Simulation summary

- amorphous gallium-zinc oxide (1:5 Ga:Zn), Zn atom (bonded to 3 O at 1.88 to 1.90 Å), no defects, quench #4: HSE06 on r2SCAN geometries (remark: such values missed their lab check; a learned potential made the glass) ⁶⁷Zn C_Q 57.2 MHz
- amorphous gallium-zinc oxide (1:1 Ga:Zn), Zn atom (bonded to 4 O; 3.26 Å from the defect) at an O vacancy holding one H (charge -1; as H on metal; the missing O was bonded to 2 Ga and 1 Zn; nearest metals Zn at 1.7 Å, Ga at 1.7 Å, Ga at 2.1 Å, Zn at 3.4 Å and Ga at 3.5 Å): DFT-r2SCAN (remark: such values missed their lab check; a learned potential made the glass; metals trap two of the electrons) ⁶⁷Zn C_Q 13.2 MHz, EFG asymmetry parameter η 0.35
- amorphous In-Ga-Zn oxide (In:Ga:Zn = 5:1:3), Zn atom (with a share of the trapped electrons; neighbours O at 1.98, 2.00 and 2.04 Å; nearest metal In at 2.58 Å; 2.99 Å from the defect) at interstitial H (charge -1; as a hydroxyl; nearest metals In at 2.5 Å, In at 2.6 Å, In at 2.6 Å, Ga at 2.7 Å and Zn at 3.0 Å): LAK on r2SCAN geometries (remark: such values missed their lab check; a learned potential made the glass; it may ionize in a larger cell; metals trap two of the electrons, and in HSE06 such forms are almost never as stable as charge +1; the sign means little, as η is near 1) ⁶⁷Zn C_Q 11.5 MHz, EFG asymmetry parameter η 1
- amorphous Ga-Zn oxide (Ga:Zn = 1:2), Zn atom (bonded to 4 O; 2.34 Å from the defect) at interstitial H (charge +1; as a hydroxyl; nearest metals Zn at 2.3 Å, Zn at 2.4 Å, Ga at 2.6 Å, Zn at 2.7 Å and Zn at 3.1 Å): HSE06 on r2SCAN geometries (remark: such values missed their lab check; a learned potential made the glass; includes a lasting rearrangement of the glass) ⁶⁷Zn C_Q 21.6 MHz
- amorphous indium-zinc oxide (1:2 In:Zn), Zn atom (bonded to 4 O; to 5 O without the defect; 3.47 Å from the defect) at interstitial H (charge -1; as a hydroxyl; nearest metals Zn at 2.3 Å, Zn at 2.4 Å, In at 2.8 Å, Zn at 3.0 Å and In at 3.0 Å): DFT-r2SCAN (remark: such values missed their lab check; a learned potential made the glass; it may ionize in a larger cell; metals trap two of the electrons, and in HSE06 such forms are almost never as stable as charge +1; the sign means little, as η is near 1) ⁶⁷Zn C_Q 20.7 MHz, EFG asymmetry parameter η 0.92
- amorphous indium-zinc oxide (2:1 In:Zn), Zn atom (bonded to 5 O; 3.46 Å from the defect) at interstitial H (charge -1; as H on metal; nearest metals In at 1.9 Å, In at 2.0 Å, In at 2.2 Å, In at 3.0 Å and Zn at 3.3 Å): LAK on r2SCAN geometries (remark: such values missed their lab check; a learned potential made the glass; usually not the lowest form at this charge; includes a lasting rearrangement of the glass) ⁶⁷Zn C_Q 9.9 MHz
- amorphous gallium-zinc oxide (2:1 Ga:Zn), Zn atom (bonded to 4 O at 1.94 to 2.01 Å), no defects, quench #4: HSE06 on r2SCAN geometries (remark: such values missed their lab check; a learned potential made the glass) ⁶⁷Zn C_Q 9.2 MHz
- amorphous indium-zinc oxide (1:3 In:Zn), Zn atom (bonded to 4 O; 3.98 Å from the defect) at interstitial H (charge -1; as H on metal; nearest metals Zn at 1.7 Å, Zn at 1.8 Å, Zn at 2.4 Å, Zn at 3.0 Å and Zn at 3.3 Å): LAK on r2SCAN geometries (remark: such values missed their lab check; a learned potential made the glass; it may ionize in a larger cell; usually not the lowest form at this charge) ⁶⁷Zn C_Q -25.3 MHz
- amorphous 1:3:6 indium-gallium-zinc oxide, Zn atom (bonded to 4 O; 3.47 Å from the defect) (the higher in coupling of 2 such) at an O vacancy holding one H (charge -1; as H on metal; the missing O was bonded to 1 Ga and 3 Zn; nearest metals Zn at 1.5 Å, Ga at 1.7 Å, Zn at 2.0 Å, Zn at 2.3 Å and Ga at 3.5 Å): DFT-r2SCAN (remark: such values missed their lab check; a learned potential made the glass; metals trap two of the electrons, and in HSE06 such forms are almost never as stable as charge +1) ⁶⁷Zn C_Q 27.8 MHz, EFG asymmetry parameter η 0.65